First-principles data

reaction NiCl2* + Al* → AlCl* + NiCl* on Al/Ni-terminated NiAl(110) precovered with 12.8 Al per nm², cell cross-section 0.94 nm^2 by harmonic transition-state theory on rev-vdW-DF2 (remark: this method missed its lab check on clean surfaces' barriers; it may split as it lands; the surface itself rearranges; the barrier may be too low, as DFT didn't follow the whole path; a lower minimum lies just before the saddle; DFT didn't follow the whole path; may be too fast, as any rise to the separated fragments isn't counted) → log10(kf/s⁻¹) at 200 °C, per site at unit coverages 13.0, log10(kf/s⁻¹) at 300 °C, per site at unit coverages 13.1, log10(kf/s⁻¹) at 400 °C, per site at unit coverages 13.1
the reaction Si2H6* → SiH3SiH2* + H* on Si-terminated HfSi(210) (axes b < c < a) by harmonic transition-state theory on rev-vdW-DF2 (remark: this method missed its lab check on barriers; an adsorbate has partly split) → log₁₀ of the forward rate constant kf (s⁻¹) at 200 °C 9.2, log₁₀ of the forward rate constant kf (s⁻¹) at 300 °C 9.9, log₁₀ of the forward rate constant kf (s⁻¹) at 400 °C 10.5, log10 kb (s⁻¹ per site, unit coverages) at 300 °C 7.8
reaction Si₂H₆* → SiH₃SiH₂* + H* on Rh(111) precovered with 1.3 hfac per nm², 1.57 nm² cell, hfac: hexafluoroacetylacetonate by harmonic transition-state theory on RPBE//rev-vdW-DF2 (remark: it may split as it lands; no saddle was found on the path; further bonds break past the saddle; the reactant is unbound in this method, so this means little) → log₁₀ of the forward rate constant kf (s⁻¹) at 200 °C 13.0, log₁₀ of the forward rate constant kf (s⁻¹) at 300 °C 13.1, log₁₀ of the forward rate constant kf (s⁻¹) at 400 °C 13.1
the reaction Ta(cyclo[CCHCHCHCH])(Cp)* → Ta(Cp)* + cyclo[CCHCHCHCH]* on Si-terminated TaSi2(10-12) by harmonic transition-state theory on RPBE//rev-vdW-DF2 (remark: an adsorbate's ring lies on the surface, and has nearly left its metal) → log₁₀ of the forward rate constant kf (s⁻¹) at 200 °C 5.5, log₁₀ of the forward rate constant kf (s⁻¹) at 300 °C 6.9, log₁₀ of the forward rate constant kf (s⁻¹) at 400 °C 7.9
reaction AlH(CH3)2* → AlH(CH3)* + CH3* on Al-terminated γ-TiAl(110) precovered with 7.3 I per nm², cell cross-section 1.37 nm^2 by harmonic transition-state theory on rev-vdW-DF2 (remark: this method missed its lab check on clean surfaces' barriers; the surface itself rearranges; the layer rearranges into a lower form than its reference; an adsorbed state may be short-lived; the layer has a lower arrangement that the search missed; the barrier may be too high, as the path starts above the reactants' lowest state; counts from the reactant's rearranged layer; the top may be too high, as its layer is in a higher form than the reactant's; the search may have missed a lower arrangement of the layer; may include a further rebuilding of the surface; no saddle was found on the path) → log₁₀ of the forward rate constant kf (s⁻¹) at 200 °C -0.2, log₁₀ of the forward rate constant kf (s⁻¹) at 300 °C 2.2, log₁₀ of the forward rate constant kf (s⁻¹) at 400 °C 3.9
reaction H2* → 2 H* on Al-terminated θ-CuAl2(001) precovered with 21.9 H per nm², cell cross-section 1.46 nm^2 by harmonic transition-state theory on r2SCAN+rVV10//rev-vdW-DF2 (remark: the same calculation in rev-vdW-DF2 missed its lab check on clean surfaces' barriers; a stray imaginary mode, so a lower structure may lie near; the surface itself rearranges; the layer rearranges into a higher form than its reference, and a lower one may exist) → log₁₀ of the forward rate constant kf (s⁻¹) at 200 °C -2.1, log₁₀ of the forward rate constant kf (s⁻¹) at 300 °C -0.2, log₁₀ of the forward rate constant kf (s⁻¹) at 400 °C 1.1
TiCl₄* dissociation to TiCl₃* + Cl* over H-precovered (17.6 nm⁻²), Si-terminated C54-TiSi₂(111), cell cross-section 1.36 nm^2 by harmonic transition-state theory on rev-vdW-DF2 (remark: this method missed its lab check on clean surfaces' barriers; the surface itself rearranges; the layer has a lower arrangement that the search missed; the barrier may be too high, as the path starts above the reactants' lowest state; the search may have missed a lower arrangement of the layer; may include a further rebuilding of the surface; may be too fast, as any rise to the separated fragments isn't counted) → log₁₀ of the forward rate constant kf (s⁻¹) at 200 °C 4.1, log₁₀ of the forward rate constant kf (s⁻¹) at 300 °C 5.5, log₁₀ of the forward rate constant kf (s⁻¹) at 400 °C 6.5
reaction SiCl₄* → SiCl₃* + Cl* on Ni-terminated δ-Ni₂Si(100) (axes b < a < c) precovered with 13.4 Si per nm², cell cross-section 1.05 nm^2 by harmonic transition-state theory on RPBE//rev-vdW-DF2 (remark: the saddle is mainly another motion than the bond's breaking; the reactant is unbound in this method, so this means little) → log₁₀ of the forward rate constant kf (s⁻¹) at 200 °C 3.8, log₁₀ of the forward rate constant kf (s⁻¹) at 300 °C 5.3, log₁₀ of the forward rate constant kf (s⁻¹) at 400 °C 6.3
reaction Ni(CH2CHCH2)(Cp)* → Ni(CH2CHCH2)* + (Cp)* on Si-terminated NiSi2(111) precovered with 5.2 CH2CHCH2 per nm², cell cross-section 1.15 nm^2 by harmonic transition-state theory on r2SCAN+rVV10//rev-vdW-DF2 (remark: the same calculation in rev-vdW-DF2 missed its lab check on clean surfaces' barriers; the surface itself rearranges; the layer rearranges into a lower form than its reference; counts from the reactant's rearranged layer; the top may be too high, as its layer is in a higher form than the reactant's; the search may have missed a lower arrangement of the layer; a lower path may have been missed; only an estimate, as no saddle converged; may be too fast, as any rise to the separated fragments isn't counted) → log₁₀ of the forward rate constant kf (s⁻¹) at 200 °C -34.7, log₁₀ of the forward rate constant kf (s⁻¹) at 300 °C -26.4, log₁₀ of the forward rate constant kf (s⁻¹) at 400 °C -20.6
the reaction Mo(CH2CHCH2)Cp(CO)2* + O* → Mo(cyclo[CCHCHCHCH])(CH2CHCH2)(CO)2* + OH* on Mo(110) precovered with 4.6 O per nm², 1.75 nm² cell by harmonic transition-state theory on rev-vdW-DF2 (remark: this method missed its lab check on clean surfaces' barriers; the barrier may be too high, as the path starts above the reactants' lowest state; may be too fast, as any rise to the separated fragments isn't counted) → log10(kf/s⁻¹) at 200 °C, per site at unit coverages -8.7, log10(kf/s⁻¹) at 300 °C, per site at unit coverages -5.1, log10(kf/s⁻¹) at 400 °C, per site at unit coverages -2.5
reaction AlH(CH3)2* → Al(CH3)2* + H* on Al-terminated RuAl(100) precovered with 1.9 dmbd per nm², 1.61 nm² cell, dmbd: 2,3-dimethylbutadiene by harmonic transition-state theory on RPBE//rev-vdW-DF2 → log₁₀ of the forward rate constant kf (s⁻¹) at 200 °C 0.2, log₁₀ of the forward rate constant kf (s⁻¹) at 300 °C 2.6, log₁₀ of the forward rate constant kf (s⁻¹) at 400 °C 4.2, log₁₀ of the reaction probability per gas-surface collision at 300 °C, without blocking by the layer -10.9
the reaction Ir(C2H4)2(acac)* + O* → Ir(CH3C(O)CC(CH3)O)(C2H4)2* + OH* on Ir(111) precovered with 7.4 O per nm², 1.61 nm² cell, acac: acetylacetonate by harmonic transition-state theory on r2SCAN+rVV10//rev-vdW-DF2 (remark: the same calculation in rev-vdW-DF2 missed its lab check on clean surfaces' barriers; may be too fast, as any rise to the separated fragments isn't counted) → log10(kf/s⁻¹) at 200 °C, per site at unit coverages -0.4, log10(kf/s⁻¹) at 300 °C, per site at unit coverages 2.0, log10(kf/s⁻¹) at 400 °C, per site at unit coverages 3.7
dissociation of adsorbed CH₂NH to adsorbed CH₂N and H on Sc/Si-terminated ScSi(010) (unit cell with c < a < b) by harmonic transition-state theory on RPBE//rev-vdW-DF2 → log₁₀ of the forward rate constant kf (s⁻¹) at 200 °C 2.3, log₁₀ of the forward rate constant kf (s⁻¹) at 300 °C 4.2, log₁₀ of the forward rate constant kf (s⁻¹) at 400 °C 5.6, log10 kb (s⁻¹ per site, unit coverages) at 300 °C 1.6, log10 of the reaction probability per incident gas molecule at 300 °C -2.6
reaction Al(N(CH3)2)2(Cp)* → Al(N(CH3)2)2* + (Cp)* on Al-terminated D023-ZrAl3(110) by harmonic transition-state theory on rev-vdW-DF2 (remark: this method missed its lab check on barriers) → log₁₀ of the forward rate constant kf (s⁻¹) at 200 °C 7.5, log₁₀ of the forward rate constant kf (s⁻¹) at 300 °C 8.5, log₁₀ of the forward rate constant kf (s⁻¹) at 400 °C 9.1, log10 kb (s⁻¹ per site, unit coverages) at 300 °C 5.2, log10 of the reaction probability per incident gas molecule at 300 °C 0.0
reaction HfCp2N* + H* → HfCpN* + CpH* on Hf/N-terminated HfN(100) by harmonic transition-state theory on RPBE//rev-vdW-DF2 (remark: an adsorbate's ring lies on the surface, and has nearly left its metal; the saddle is only one stage's, and another may be higher; the barrier may be far too high, as the path may not begin at the reactant's lowest pose; DFT didn't follow the whole path) → log10(kf/s⁻¹) at 200 °C, per site at unit coverages -7.8, log10(kf/s⁻¹) at 300 °C, per site at unit coverages -4.1, log10(kf/s⁻¹) at 400 °C, per site at unit coverages -1.5
the reaction CH3CHCH2* → CH2CHCH2* + H* on Si-terminated IrSi(011) (axes b < a < c) precovered with 5.1 Cl per nm², 1.57 nm² cell by harmonic transition-state theory on r2SCAN+rVV10//rev-vdW-DF2 (remark: the same calculation in rev-vdW-DF2 missed its lab check on clean surfaces' barriers; the layer rearranges into a higher form than its reference, and a lower one may exist) → log₁₀ of the forward rate constant kf (s⁻¹) at 200 °C 9.2, log₁₀ of the forward rate constant kf (s⁻¹) at 300 °C 9.9, log₁₀ of the forward rate constant kf (s⁻¹) at 400 °C 10.4, log10 kb (s⁻¹ per site, unit coverages) at 300 °C 7.7